Computed values

formula & space group & functional & remark & result \\
\hline
HfZr2Se6 & P-3m1 & r2SCAN + spin-orbit coupling & The undoped crystal's own electrons and holes change the coefficient by 10 μV/K or more up to 10¹⁸ per cm³ at 600 K and up to 10¹⁹ at 900 K, and the second set's often at heavier doping and lower temperature too. Those values hang on the gap, and on giving electrons and holes the same relaxation time. r2SCAN usually makes a gap too narrow. HSE06 gives these bands a gap of 0.82 eV & intrinsic c-axis conductivity normalised by the relaxation time τ at 300 K 0.00016 ×10¹⁸ per Ω m s; intrinsic c-axis conductivity normalised by the relaxation time τ at 600 K 0.055 ×10¹⁸ per Ω m s; intrinsic c-axis conductivity normalised by the relaxation time τ at 900 K 0.46 ×10¹⁸ per Ω m s \\
Ba$_{5}$In$_{4}$S$_{7}$Te$_{4}$ & Imm2 & HSE06 + spin-orbit coupling & - & undoped conductivity σ along lattice vector a divided by scattering time τ at 900 K 3.2e-05 ×10¹⁸ per Ω m s; σ$_{b}$/τ (undoped, 900 K) 7.5e-06 ×10¹⁸ per Ω m s; intrinsic c-axis conductivity normalised by the relaxation time τ at 900 K 1.6e-05 ×10¹⁸ per Ω m s \\
H-phase CSTi$_{2}$ & - & r2SCAN + spin-orbit coupling & The undoped crystal's own electrons and holes change the coefficient by 10 μV/K or more up to 10²¹ per cm³ at 300 K, up to 10²¹ at 600 K and up to 10²¹ at 900 K, and the second set's often at heavier doping and lower temperature too. Those values hang on the overlap, and on giving electrons and holes the same relaxation time. r2SCAN can close a real gap & undoped conductivity σ divided by scattering time τ at 300 K 150 ×10¹⁸ per Ω m s; undoped conductivity σ divided by scattering time τ at 600 K 160 ×10¹⁸ per Ω m s \\
Ca$_{4}$N$_{2}$S & Cmcm & HSE06 + spin-orbit coupling & - & undoped conductivity σ along lattice vector a divided by scattering time τ at 900 K 6.4e-05 ×10¹⁸ per Ω m s; σ$_{b}$/τ (undoped, 900 K) 4.3e-05 ×10¹⁸ per Ω m s; intrinsic c-axis conductivity normalised by the relaxation time τ at 900 K 3.3e-05 ×10¹⁸ per Ω m s \\
BaCuLaS$_{3}$ & Pnma & r2SCAN + spin-orbit coupling & The undoped crystal's own electrons and holes change the coefficient by 10 μV/K or more up to 10¹⁸ per cm³ at 900 K, and the second set's often at heavier doping and lower temperature too. Those values hang on the gap, and on giving electrons and holes the same relaxation time. r2SCAN usually makes a gap too narrow & undoped conductivity σ divided by scattering time τ at 600 K 2.8e-05 ×10¹⁸ per Ω m s \\
SrMg5Sb4 & P-3m1 & HSE06 + spin-orbit coupling & - & intrinsic c-axis conductivity normalised by the relaxation time τ at 600 K 0.0075 ×10¹⁸ per Ω m s; intrinsic c-axis conductivity normalised by the relaxation time τ at 900 K 0.11 ×10¹⁸ per Ω m s \\
InS$_{3}$Sc & P2$_{1}$/m & r2SCAN + spin-orbit coupling & - & conductivity-to-relaxation-time ratio (undoped, most conductive direction, 900 K) 2.6e-05 ×10¹⁸ per Ω m s; second-largest eigenvalue of the σ/τ tensor at zero doping and 900 K 2.5e-05 ×10¹⁸ per Ω m s; undoped σ/τ along the least conducting axis at 900 K 2.4e-05 ×10¹⁸ per Ω m s \\
BaPdTe & I4$_{1}$md & r2SCAN + spin-orbit coupling & The undoped crystal's own electrons and holes change the coefficient by 10 μV/K or more up to 10¹⁸ per cm³ at 600 K and up to 10¹⁹ at 900 K, and the second set's often at heavier doping and lower temperature too. Those values hang on the gap, and on giving electrons and holes the same relaxation time. r2SCAN usually makes a gap too narrow. HSE06 gives these bands a gap of 1.08 eV & undoped conductivity σ along lattice vector a divided by scattering time τ at 300 K 1.3e-05 ×10¹⁸ per Ω m s \\